Simulation summary

Compound	Space group	Functional	Isochoric thermal pressure coefficient γV at room temperature calculated with PBEsol [MPa/K]
NbSiAs	#129	PBEsol	3.54